WSi2 [I4/mmm, #139], randomly distributed Ge_Si substitutional defects, 5.8 per 100 lattice sites, or 9% of the Si sites by GGA-PBEsol => typical Ge–Ge NN distance 3.03 Å, typical distance d(Ge–W) to the closest W atom 2.62 Å, typical distance d(Ge–Si) to the closest Si atom 2.62 Å, typical W–W NN distance 3.20 Å, typical distance d(W–Si) to the closest Si atom 2.59 Å, typical Si–Si NN distance 2.59 Å